a-InGaZnO (In:Ga:Zn = 5:1:6), O atom (bonded to 2 In and 2 Zn; 2.63 Å from the defect) at interstitial H (charge -1; as H on metal; nearest metals Zn at 1.9 Å, In at 2.0 Å, In at 2.2 Å, Zn at 3.2 Å and Ga at 3.3 Å); r2SCAN (remark: such values missed their lab check; a learned potential made the glass; usually not the lowest form at this charge); quadrupole coupling C_Q of ¹⁷O: -3.58 MHz; field-gradient asymmetry η: 0.83
gaseous NiHCl⁻, doublet, anion of: chlorohydridonickel; ωB97X-D3(BJ); zero-point energy: 0.182 eV
adsorbate-free Si(100) with buckled Si-Si dimers in a p(2×2) arrangement, Cl atom (bonded to Si; Cl-Si 2.08 Å; one of 4 alike) of intact adsorbed Si2Cl6, adsorbate coverage of 0.85 per nm²; r²SCAN on r²SCAN+rVV10 geometries (remark: at best metastable, as a reacted form is lower); Bader charge of Cl (ground state): -0.73 e; Bader charge of Cl (with the core hole, counting its charge): -0.02 e; adsorbate's gain of Bader electrons with the core hole (which overstates the charge transfer): 0.35; range of the initial-state Cl 2p3/2 shifts over the like atoms (highest less lowest): 0.22 eV
an O vacancy near the interface of SiO2 on the polar faces of 4H-SiC, 4.0 Å into the amorphous SiO2 from interface 1, the Si face, (0001), of 4H-SiC against SiO2, at a site bonded to 2 Si; TASK (remark: one site in one model; shallow levels aren't counted); stable charge across the gap of 4H-SiC: 0.00 e
InGaZnO4 (P2/m), Co on Ga's site, Ga and Zn ordered in rows, charge 0, spin 2, about Cs symmetry, nucleus: O with 1 Ga at 1.88 Å, 2 Zn at 1.97 Å and 1 Co at 2.16 Å, 2.16 Å from the atom with the most spin; r²SCAN on HSE06 geometries; net spin on the atom (in its Voronoi cell): 0.077 electrons
dissociation of adsorbed AlHBr<sub>2</sub> into adsorbed AlHBr and Br on the Al/Sc-terminated Al<sub>3</sub>Sc(111) surface; harmonic transition-state theory on r²SCAN+rVV10//rev-vdW-DF2 (remark: the same calculation in rev-vdW-DF2 missed its lab check on barriers; the saddle has no imaginary mode on a rigid slab; the saddle is mainly another motion than the bond's breaking); log10 of the forward rate constant in s⁻¹ (200 °C): 11.1; log10 of the forward rate constant in s⁻¹ (300 °C): 11.2; log10 of the forward rate constant in s⁻¹ (400 °C): 11.3; log10 of the backward rate constant in s⁻¹ (300 °C, per site at unit coverages): 8.9; log10 of the reaction probability per collision from the gas (300 °C): 0.0
single gas-phase pair of neutral Ge and Bi atoms, pair energy minus the sum of the isolated-atom energies, lowest state found; scalar-relativistic r²SCAN (remark: not checked against measurements; lacks spin-orbit coupling, which matters here); interaction energy (1.1 Å apart): 141.3 eV; interaction energy (1.2 Å apart): 89.96 eV; interaction energy (1.3 Å apart): 57.76 eV; interaction energy (1.4 Å apart): 37.09 eV; interaction energy (1.5 Å apart): 23.51 eV; interaction energy (1.6 Å apart): 14.47 eV
amorphous In-Zn-O with In:Zn = 1:3, O atom (bonded to 4 Zn at 1.90 to 2.06 Å), non-defective cell, melt-quench realization 2; HSE06 on r²SCAN geometries (remark: such values missed their lab check; a learned potential made the glass); quadrupole coupling C_Q of ¹⁷O: 1.58 MHz